Simulation summary

r2SCAN, of the electrons alone, at long wavelengths predicts that YAG (YAG) (Ia-3d) has a birefringence of 0.000 and a refractive index of 1.844. Experimentally, it has a refractive index of 1.82 (garnet, cubic, at 1064 nm).
DFT (r2SCAN) predicts that CaThNb2O8 (C2) has a share of the positive part of the expansion at 300 K that modes with a negative Grüneisen parameter cancel, by r2SCAN of 0.00 %, a mean linear thermal expansion at 300 K in the full quasi-harmonic approximation by r2SCAN of 14.1 10⁻⁶/K and a thermal pressure coefficient from 300 to 1000 K by r2SCAN of 4.74 MPa/K.
r2SCAN+U gives NiAsO3 (P1) a volume of 12.0 Å³/atom.
hybrid DFT (HSE06) predicts that Cu2HgGeTe3S (Cm) has a calculated least direct gap of 0.50 eV.